Simulation summary

Si(111)/ScAlN2(010) [wurtzite (10-10)] heterojunction | r2SCAN+rVV10 with HSE06 band edges | valence offset (film less substrate) 2.13 eV | conduction offset (film less substrate) -0.97 eV
LuVO4(100) on an Ag3PS4(100) substrate | r2SCAN+rVV10 | work of separation 0.64 J/m² | shortest distance across 2.37 Å | interface dipole 0.19 eV
HfS2(0001)/LiNbO2(0001) heterojunction | r2SCAN+rVV10 with HSE06 band edges | valence offset (film less substrate) -1.77 eV | conduction offset (film less substrate) -2.29 eV
substitutional Y on the Ti site at the C54-TiSi2(010)/Si(001) interface, incorporated dose: 0.67x10^14 at/cm2 | r²SCAN (remark: the contact is strongly strained; an idealized interface; this method failed its lab check) | segregation energy (from the interior of C54-TiSi2) -1.65 eV
monoclinic HfZrO4(001) on a δ-NbN(100) substrate | r2SCAN+rVV10 (remark: this method missed its lab check) | electronic permittivity of the film along the normal 4.79
TiSi2(111) (Fddd) on a Sc2C(0001) substrate | r2SCAN+rVV10 | work of separation 2.91 J/m² | shortest distance across 2.62 Å | contact potential 0.36 eV
NiGe(010)/Ge(001) interface with C substituted for Ge, incorporated dose: 1.55x10^14 at/cm2 | r²SCAN (remark: an idealized interface; this method failed its lab check) | energy relative to the main interface site (in place of Ge, in the interior of Ge) 0.82 eV | energy relative to the main interface site (in place of Ge, in the seventh atomic layer of Ge) 0.81 eV | energy relative to the main interface site (in place of Ge, in the third atomic layer of Ge) 0.69 eV | energy relative to the main interface site (in place of Ge, in the first atomic layer of Ge) 0.84 eV | energy relative to the main interface site (as an interstitial, in the interface) -0.05 eV | energy relative to the main interface site (in place of Ge, in the first atomic layer of NiGe) 0.00 eV
trigonal GeO2(10-11)/Li2Se(110) heterojunction | r2SCAN+rVV10 with HSE06 band edges | valence offset (film less substrate) -3.15 eV | conduction offset (film less substrate) -1.39 eV